DFT-r2SCAN gives NbCoSn [F-43m] (remark: signs depend on the cell's orientation) a d14 coefficient of -21.6 pC/N.